formula; symmetry; case; method; average surface stress (fxx + fyy)/2 (positive in tension) [N/m]
MnPt8(3 0 1) surface; I4/mmm; top layer MnPt8, then MnPt8; r²SCAN; 4.2